We ran LDA on a sheet of Sn2SSe and found that its min. optical phonon freq. at Γ (imag. as negative) is 50.48 1/cm. We ran HSE06 on orthorhombic Sn2Te (space group Cmcm) and found that its density of electronic states g(E) within roughly 0.2 eV on either side of the Fermi level is 0.370 states/eV per atom. When rhombohedral Na2K2ZnBi2 (space group R-3m) is calculated with PET-OMat-S (machine-learned potential), the cell volume per atom is 41.5 Å³ per atom. We ran PET-OMAD-S (machine-learned potential) on trigonal Cd2Al3 (space group P-3m1) and found that its E_f is 0.27 eV atom⁻¹. We ran r2SCAN on cubic FeCu2Ga (space group Fm-3m) (at 6 GPa) and found that its density of electronic states g(E) within roughly 0.2 eV on either side of the Fermi level is 0.682 states/eV per atom, its average Fermi velocity is 4.173 10⁵ m/s, its DOS spin polarization near EF is -63.95 %, its C11 is 149.7 GPa, its C12 is 187.5 GPa and its C44 is 15.04 GPa. When ZrNiGe (space group Pnma) (+2% uniaxial strain along [010]) is calculated with MACE-MPA-0 (machine-learned potential), the cell volume per atom is 15.9 Å³ per atom. We ran HSE06 on cubic PbSiCl6 (space group Fm-3m) and found that its calculated Eg (direct) is 3.152 eV. We ran LDA on Ga4As3Bi (space group P-43m) and found that its polycrystalline shear modulus in the Voigt-Reuss-Hill approximation is 35.00 GPa, its Hill-averaged Young's modulus is 89.15 GPa, its C11 is 99.13 GPa, its C12 is 48.85 GPa, its C44 is 43.69 GPa and its Poisson's ratio (Voigt–Reuss–Hill average) is 0.274.